Calculations on Mo$_{4}$CuPt$_{3}$ in No. 38 with PBEsol yield an electronic density of states near the Fermi level (within about 0.2 eV) of 0.658 states/eV per atom, a Voigt–Reuss–Hill shear modulus of 127.1 GPa, a Hill-averaged Young's modulus of 331.9 GPa, a Poisson's ratio (Hill) of 0.305, a polycrystalline P-wave velocity of 5.548 km/s and a shear sound speed (polycrystalline) of 2.938 km/s.